Compound, Method, dNN(Pd) at the step foot [Å], AIM atomic charge at the step's foot [e], Unsigned Hirshfeld atomic spin moment at the foot of the step [μB]
single Sb adatom at a square-microfacet (A-type) step on the Pd(111) surface, DFT (PBEsol), 2.59, 0.62, 0.00